Compound	Method	Remark	Thermochemical threshold energy at 0 K [eV]
the gas-phase dissociative electron attachment e⁻ + GaH2(OMe) → GaH(OMe) + H⁻	CCSD(T)//ωB97X-D3(BJ)	not checked against measurements	2.68